Simulation summary

## Ru(0001) (clean surface), tricarbonyl(1,3-cyclohexadiene)ruthenium adsorbed on a full inhibitor layer of bis(dimethylamino)dimethylsilane (bound by SiMe2(NMe2)2 → SiC6H17N2* + ½ H2; 1.9 per nm²), less one molecule per cell,, 1.57 nm² cell
rev-vdW-DF2//r2SCAN+rVV10 results
remark: not checked against measurements
molecular adsorption energy, E(surface + molecule) − E(surface) − E(molecule): -3.21 eV

## Cd–Ta pair (neutral atoms, isolated), lowest electronic state found, relative to the separate atoms
scalar-relativistic r2SCAN results
remark: not checked against measurements
interatomic potential at 0.4 Å: 7840.8 eV
interatomic potential at 0.45 Å: 5407.8 eV
interatomic potential at 0.5 Å: 3821.6 eV
interatomic potential at 0.6 Å: 2062.4 eV
interatomic potential at 0.7 Å: 1179.6 eV
interatomic potential at 0.8 Å: 689.7 eV